Calculated properties

At the PBE level, N substituting for O (next to 1 Hf and 2 Ir) in HfNbIr2O8 (space group C2/m) (6.25% N) shows a lattice parameter along the a axis of 9.407 Å, a length of lattice vector b of 6.385 Å, a c of 4.694 Å, a mean dopant-site bond length (CN = 3) of 2.026 Å and a per-atom volume change ΔV/V_0 of 0.371 %.

According to WC, the (110) facet of Al2NiRu (space group P4/mmm, #123) (10.5 Å film) (remark: doubtful: it includes the strain energy of another functional's geometry) has a specific surface energy of 2.1 J m⁻².

At the r2SCAN level, a substitutional Sc impurity at the Hf site in Ba2HfO6Zr (space group P4/mmm, #123) (1 in 4) (remark: doubtful) shows a ΔE_sub of 3.0 eV.

According to HSE06@PBE, Cd2ZnS3 (space group Cmc21) has a calculated largest energy gap near the Fermi level of 2.233 eV and a calculated gap between the highest occupied and lowest unoccupied levels of 2.233 eV.

According to LDA, a neutral Ge-site vacancy (site 3 of 4) in Ge2Si5 (space group Cm, #8) (42-atom cell) has a calculated gap between the highest occupied and lowest unoccupied levels of 0.000 eV.

According to PBE, the (11-20) facet of CSnZr2 MAX phase (space group P63/mmc, #194) (5.1 Å film) has a calculated band gap of 0.0 eV.

According to r2SCAN, a substitutional As impurity at the S site in AuNa3S2 (space group R-3c, #167) (25% As) has a total magnetic moment per cell of 1 μB and a largest on-site spin moment of 0.308 μB.

According to rev-vdW-DF2, an isolated sheet of Br3Cl3Cr2 (space group R3, #146) (2 layers) has an average nearest-neighbour interatomic distance of 2.407 Å, a geometric thickness (center to center of the outermost atoms) of 8.703 Å and an average interlayer distance d of 5.936 Å.

According to PBEsol, a substitutional Te impurity at the Cl site in Cl4Li2Zn (space group I41/amd, #141) (1 in 16) has a ΔE_sub of 3.4 eV.

At the PBE level, the (100) surface of AlVO4 (space group I-4m2) (5.5 Å film) shows a VBM depth below vacuum of 7.3 eV.

At the LDA level, a neutral Sc interstitial in ScYN2 (space group P4/mmm) (32-atom cell) (remark: doubtful) shows a total magnetic moment per cell of 0.107 μB and a largest on-site spin moment of 0.004 μB.

At the HSE06 level, the (11-20) facet of Cd4SSeTe2 (space group R3m, #160) (8.8 Å film) shows an electron affinity χ of 3.8 eV.